DFT results

DFT (r2SCAN) gives a hydrogen substitutional on oxygen (HO) (5-fold site) in ZrCa₂O₄ (Pbam) (on 1 of 16 sublattice sites) a net spin magnetization integrated over the cell of 1 μB and a maximum site-projected spin moment of 0.205 μB.
hybrid DFT (HSE06) predicts that a neutral P vacancy in Rb2NaP (P63/mmc) (32-atom cell) (remark: doubtful) has a net spin magnetization integrated over the cell of 0.500 μB and a maximum site-projected spin moment of 0.008 μB.
WC gives a neutral tantalum antisite on the silicon site (TaSi) (site 1 of 2) in ScSi₂TaO₈ (I4̄) (24-atom simulation cell) a net spin magnetization integrated over the cell of 1 μB and a maximum site-projected spin moment of 0.351 μB.
DFT (r2SCAN) gives a scandium substitutional on tin (ScSn) (site 2 of 2) in tin disulfide (R3̄m) (on 1 of 12 sublattice sites) (remark: doubtful: the moment doesn't fit the electron count, so bands are partly filled on this k-mesh) a net spin magnetization integrated over the cell of 0.858 μB and a maximum site-projected spin moment of 0.097 μB.
r2SCAN+rVV10 predicts that an arsenic substitutional on zinc (AsZn) in copper zinc silicon selenide (Pmn2₁) (on 1 of 4 sublattice sites) has a net spin magnetization integrated over the cell of 1 μB and a maximum site-projected spin moment of 0.365 μB.
DFT (PBEsol) predicts that a bismuth substitutional on sulfur (BiS) in a sheet of GdSI (on 1 of 12 sublattice sites) (remark: doubtful: the run may have ended in a false, metastable or unconverged electronic or spin state) has a net spin magnetization integrated over the cell of 85 μB.
DFT (PBEsol) gives a ruthenium substitutional on silicon (RuSi) in cubic calcium metasilicate perovskite (on 1 of 7 sublattice sites) a net spin magnetization integrated over the cell of 2 μB and a maximum site-projected spin moment of 1.064 μB.
DFT (PBEsol) predicts that a phosphorus substitutional on oxygen (PO) in plutonium oxyfluoride (P4/nmm) (on 1 of 8 sublattice sites) has a net spin magnetization integrated over the cell of 39 μB and a maximum site-projected spin moment of 4.250 μB.